First-principles data

Within PBEsol+DMFT, Nb3Mn5Co3Zn (P3m1) (-0.75% uniaxial strain along [0001]) is found to have a largest lasting moment of a d shell in the paramagnet of 0.766 μB, a largest instantaneous moment of a d shell of 2.159 μB and a mass enhancement of the quasiparticles of 1.557.
Within PBEsol+DMFT, FeSeO (P2$_{1}$/c) (remark: doubtful: the result may owe much to the strain of another method's geometry) is found to have a largest lasting moment of a d shell in the paramagnet of 0.158 μB.
Within PBEsol+DMFT, Ca$_{2}$CoAlO$_{6}$ (C2/m) (constrained to the Ca$_{2}$IrAlO$_{6}$ lattice) is found to have a largest lasting moment of a d shell in the paramagnet of 1.941 μB and a largest instantaneous moment of a d shell of 2.317 μB.
Cu2Sb-type MnAlGe (P4/nmm) (-2.25% biaxial strain in the (001) plane) was studied in PBEsol+DMFT, where its largest lasting moment of a d shell in the paramagnet equals 1.823 μB and its largest instantaneous moment of a d shell equals 2.493 μB.
VZr$_{3}$S$_{7}$Se (P3m1) was studied in PBEsol+DMFT, where its largest lasting moment of a d shell in the paramagnet equals 1.153 μB, its largest instantaneous moment of a d shell equals 1.978 μB and its mass enhancement of the quasiparticles equals 2.083.
HgCoC$_{4}$N$_{4}$Se$_{4}$ (I$\bar{4}$) (biaxial ε$_{∥}$ = +1.6%, (001) plane) was studied in PBEsol+DMFT, where its largest lasting moment of a d shell in the paramagnet equals 2.788 μB and its largest instantaneous moment of a d shell equals 2.839 μB.
MnFe$_{5}$Pd$_{2}$ (Pmmm) (biaxial ε$_{∥}$ = -2%, (001) plane) was studied in PBEsol+DMFT, where its largest lasting moment of a d shell in the paramagnet equals 3.732 μB and its largest instantaneous moment of a d shell equals 3.855 μB.
Within PBEsol+DMFT, Ir$_{3}$Ni$_{4}$ (Imm2) is found to have a largest lasting moment of a d shell in the paramagnet of 0.261 μB, a largest instantaneous moment of a d shell of 1.062 μB and a mass enhancement of the quasiparticles of 1.523.
Pd$_{3}$FePt$_{4}$ (P4/mmm) was studied in PBEsol+DMFT, where its largest lasting moment of a d shell in the paramagnet equals 2.760 μB and its largest instantaneous moment of a d shell equals 2.950 μB.
Ba$_{2}$CuO$_{3}$ (Immm) (biaxial ε$_{∥}$ = +3.6%, (001) plane) was studied in PBEsol+DMFT, where its largest lasting moment of a d shell in the paramagnet equals 0.039 μB, its largest instantaneous moment of a d shell equals 0.664 μB and its mass enhancement of the quasiparticles equals 1.133.
Zr4FeCu3 (Pmmm) was studied in PBEsol+DMFT, where its largest lasting moment of a d shell in the paramagnet equals 0.332 μB, its largest instantaneous moment of a d shell equals 1.748 μB and its mass enhancement of the quasiparticles equals 1.099.
Within PBEsol+DMFT, delta′-NbN (P63/mmc) is found to have a largest lasting moment of a d shell in the paramagnet of 0.054 μB, a largest instantaneous moment of a d shell of 1.565 μB and a mass enhancement of the quasiparticles of 1.073.
Tl$_{2}$CrFCl$_{3}$ (Immm) was studied in PBEsol+DMFT, where its largest lasting moment of a d shell in the paramagnet equals 3.921 μB and its largest instantaneous moment of a d shell equals 3.959 μB.
Within PBEsol+DMFT, Co$_{3}$Ni$_{4}$ (I4/mmm) (uniaxially strained by +1.6% along [001]) is found to have a largest lasting moment of a d shell in the paramagnet of 1.037 μB, a largest instantaneous moment of a d shell of 1.660 μB and a mass enhancement of the quasiparticles of 2.339.
NbRu$_{2}$Fe (P4/mmm) was studied in PBEsol+DMFT, where its largest lasting moment of a d shell in the paramagnet equals 2.723 μB and its largest instantaneous moment of a d shell equals 2.913 μB.
Co$_{2}$Pt$_{7}$ (P$\bar{3}$1m) was studied in PBEsol+DMFT, where its largest lasting moment of a d shell in the paramagnet equals 1.607 μB and its largest instantaneous moment of a d shell equals 1.899 μB.
MnPt$_{3}$Ni$_{4}$ (P4/mmm) (biaxial ε$_{∥}$ = +1%, (001) plane) was studied in PBEsol+DMFT (remark: not the ground state), where its largest lasting moment of a d shell in the paramagnet equals 3.462 μB and its largest instantaneous moment of a d shell equals 3.635 μB.
V$_{3}$RhGaTe$_{8}$ (R3m) was studied in PBEsol+DMFT, where its largest lasting moment of a d shell in the paramagnet equals 0.970 μB, its largest instantaneous moment of a d shell equals 2.091 μB and its mass enhancement of the quasiparticles equals 2.157.
Ti$_{2}$CrIr$_{2}$CuGa$_{2}$ (P$\bar{4}$m2) was studied in PBEsol+DMFT, where its largest lasting moment of a d shell in the paramagnet equals 1.418 μB, its largest instantaneous moment of a d shell equals 2.366 μB and its mass enhancement of the quasiparticles equals 2.098.
ScCu$_{2}$O$_{4}$ (I4$_{1}$/a) (constrained to the GdCu$_{2}$O$_{4}$ lattice) was studied in PBEsol+DMFT, where its largest lasting moment of a d shell in the paramagnet equals 0.339 μB, its largest instantaneous moment of a d shell equals 0.865 μB and its mass enhancement of the quasiparticles equals 2.117.
Sr2Ag2CoO2Se2 (I4/mmm) was studied in PBEsol+DMFT, where its largest lasting moment of a d shell in the paramagnet equals 2.846 μB and its largest instantaneous moment of a d shell equals 2.885 μB.
Pb$_{2}$MoO$_{4}$ (I4/mmm) was studied in PBEsol+DMFT, where its largest lasting moment of a d shell in the paramagnet equals 0.756 μB, its largest instantaneous moment of a d shell equals 1.817 μB and its mass enhancement of the quasiparticles equals 1.863.
Within PBEsol+DMFT, PdO$_{2}$F$_{5}$ (P1) (uniaxially strained by +1.2% along [001]) is found to have a largest lasting moment of a d shell in the paramagnet of 0.048 μB, a largest instantaneous moment of a d shell of 1.020 μB and a mass enhancement of the quasiparticles of 1.003.
Within PBEsol+DMFT, Bi$_{3}$RuSc$_{2}$O$_{9}$ (P$\bar{3}$m1) (constrained to the Bi$_{3}$RuFe$_{2}$O$_{9}$ lattice) is found to have a largest lasting moment of a d shell in the paramagnet of 0.868 μB and a largest instantaneous moment of a d shell of 1.462 μB.